{"formula": "Ca2Ru3CoB4", "sg": "P-4m2", "case": "Pd substituting for Ru (site 3 of 3), 1 in 12", "xc": "r2SCAN+rVV10", "substitution energy E_sub [eV]": -0.30}
{"formula": "CoY2LaSr", "sg": "#10", "case": "zirconium atom occupying a lanthanum lattice site, 1/6 substitution", "xc": "DFT-PBEsol", "substitution energy E_sub [eV]": 0.53}